crystal, symmetry, theory, remark, energy of mixing from HfZrW4 and HfZrIr4 in the F-43m structure [meV/atom]
HfZrIrW3, R3m, DFT (PBEsol), doubtful: the cell and its end members may not have kept one structure, -15.31
HfIr2W2Zr, Imm2, HSE06 hybrid DFT, doubtful: the cell and its end members may not have kept one structure, -80.07